First-principles data

We ran DFT (PBEsol) on TlSiP (space group R3m, no. 160) and found that its cell volume per atom is 24.4 Å3/atom.
We ran PBE0 on Al2SiS (space group I-42d, no. 122) (uniaxially strained by +2% along [100]) and found that its calculated Eg (direct) is 2.763 eV.
We ran N12 on Sr2ScSbO6 (space group R-3, no. 148) and found that its ⟨ε∞⟩ is 4.098, its n_avg (long-wavelength limit, mean over directions) is 2.024 and its double refraction (ne − no) is -0.017.
When Fe5Ge (space group Cmmm, no. 65) is calculated with hybrid DFT (HSE06), the near-Fermi-level density of states (DOS, window half-width ≈ 0.2 eV) is 0.259 states/eV per atom, the near-EF spin polarization is -12.38 % and the largest local spin magnetic moment μ_spin is 3.096 μB.
When Sc3Ir2Ag (space group Cmmm, no. 65) is calculated with DFT (PBEsol), the minimum optical phonon frequency ω_min at the Γ point (imaginary modes negative) is 46.88 cm^-1, the λep is 0.240 and the electron mean free path λ (300 K) is 11.17 nm.
We ran PET-OMat-S (machine-learned potential) on K2BeGeTe4 (space group I-4) (+1% biaxial strain in the (001) plane) and found that its cell volume per atom is 35.2 Å3/atom.
When ZrSn2S5Se (space group Cm) is calculated with rVV10, the minimum optical phonon frequency ω_min at the Γ point (imaginary modes negative) is 38.09 cm^-1.
We ran hybrid DFT (HSE06) on Ta2NbGe6 (space group C222, no. 21) and found that its near-Fermi-level density of states (DOS, window half-width ≈ 0.2 eV) is 0.332 states/eV per atom.